orthorhombic FH3K2Mg in Immm, #71 by LDA -> electron effective mass 0.50 mₑ
hexagonal As2In2Mg in P6_3/mmc, #194 by GGA-PBEsol -> elastic stiffness c33 106.5 GPa, elastic stiffness c44 19.85 GPa, VRH Poisson's ratio 0.288, longitudinal sound velocity v_l (polycrystalline) 4.020 km/s, isotropic aggregate V_S 2.194 km/s, Θ_D (elastic) 250.8 K
monoclinic Al3InSb4 in Cm, #8 by r²SCAN -> volume 31 Å³/atom
trigonal S3Se2TeZr3 in P3m1, #156 by rVV10 -> bulk modulus 35 GPa
tetragonal AgIn4 in I4/mmm, #139, (110) surface plane, slab thickness = 7.0 Å by GGA-PBEsol -> surface energy 0.5 J m⁻²
Mg5Rh6Cu in C2/m, Fe substituting for Rh (next to 2 Cu, 6 Mg and 6 Rh), 1 in 12 by HSE -> density of states within about 0.4 eV of the Fermi energy 0.413 states/eV per atom, spin polarization near E_F 0.15 %, total spin moment m_s of the cell 3.39 Bohr magnetons, maximum local spin moment 3.525 Bohr magnetons
Ge4Ir2Ni, (001)-oriented film, approximately 11 Å thick, indexed in the unit cell of the ordered structure by optB88-vdW -> calculated band gap E_g 0.0 eV
trigonal FGaS in P3m1, #156 by HSE06+D3(BJ) -> calculated band gap E_g 4.6 eV
tetragonal BaNi2SbSn in P4/nmm, #129, (100) surface plane, slab thickness = 9.0 Å by r2SCAN+rVV10 -> workfunction 3.7 eV
monoclinic CsLiPbSe2 in C2/m, #12 by r²SCAN -> m_h* (harmonic average over directions) 1.745 mₑ
monoclinic Al6Co2Cu3Ni in Cm, #8, Pd on the Cu site (site 2 of 3), site fraction 1/9 by HSE -> density of states within about 0.4 eV of the Fermi energy 0.211 states/eV per atom, spin polarization near E_F -13.54 %
triclinic As3GaIn6P4 in P1, #1, Sb on the P site (site 1 of 4), site fraction 1/8 by HSE -> calculated largest E_g near the Fermi energy 0.791 eV, calculated energy separation between the highest filled and lowest empty states 0.791 eV
tetragonal Hf3Pd2Ti in P4mm, #99, (110) surface plane, slab thickness = 4.6 Å by HSE (remark: doubtful: it includes the strain energy of another functional's geometry) -> surface energy 1.9 J m⁻²
tetragonal AuNi3Zn2 in P4/mmm, #123, (110) surface plane, slab thickness = 7.9 Å by GGA-PBEsol -> surface energy 1.7 J m⁻²
triclinic I4Ra in P-1, #2, Te on the I site (site 2 of 4), site fraction 1/24 by GGA-PBEsol -> total spin moment m_s of the cell 1 Bohr magnetons, maximum local spin moment 0.358 Bohr magnetons
tetragonal As2BaIr2 in I4/mmm, #139, (101) surface plane, slab thickness = 15.4 Å by GGA-PBEsol -> workfunction 3.9 eV